Calculated properties

Within DFT-PBEsol, RaMgBiH [P3m1] is found to have a formation energy from the elements of -0.62 eV/atom. K$_{4}$InI$_{3}$Br$_{2}$ [C2/m] (+1% [010] uniaxial strain) was studied in WC, where its calculated band gap equals 2.74 eV. Within DFT (LDA), RuSF [P3m1] is found to have a net magnetization of 0.05 μB/atom. SnSi3 [Cm] (-1.5% biaxial strain in the (001) plane) was studied in DFT (r2SCAN), where its lowest Γ-point phonon frequency excluding acoustic modes (imaginary reported as negative) equals 57.54 cm^-1. Within DFT (LDA), LiAuMoO4 [I-4] (remark: doubtful: it relaxed to a cell whose proportions differ from the given one's by over 8%; without LO-TO splitting) is found to have a highest phonon wavenumber at q = 0 (without LO–TO splitting) of 858 cm^-1. Al3NP2 [P63mc] (at 2.5 GPa) was studied in r2SCAN+D4, where its volume per atom equals 16.3 A^3/atom. Within DFT (LDA), SrNi2Si2N [I4/mmm] (remark: doubtful: it includes the strain energy of another functional's geometry) is found to have a formation energy from the elements of -0.90 eV/atom. Within PBEsol on HSE06 bands with spin–orbit coupling, Y$_{3}$AlN$_{4}$ [R-3m] (remark: doubtful) is found to have an isotropically averaged hole mobility (T = 300 K) of 218.7 cm²/(V s) and a mobility of holes parallel to the basal plane at T = 300 K of 157.9 cm²/(V s). TiFe$_{2}$Pb [Fm-3m] was studied in DFT (LDA), where its formation energy from the elements equals -0.03 eV/atom. Within DFT (LDA), Ta$_{2}$RuNi [P4/mmm] is found to have a D(E) averaged from about 0.2 eV below to about 0.2 eV above E$_{F}$ of 0.812 states/eV per atom and an average band velocity magnitude at E$_{F}$ of 5.143 10⁵ m/s. Cu5NiSn2 [I4/mmm] was studied in hybrid DFT (HSE06), where its volume per atom equals 14.0 A^3/atom. Ba$_{2}$Sr$_{2}$P$_{2}$O [I4/mmm] (under biaxial strain of +2% in the (001) plane) was studied in hybrid DFT (HSE06) (remark: without LO-TO splitting), where its highest phonon wavenumber at q = 0 (without LO–TO splitting) equals 300 cm^-1.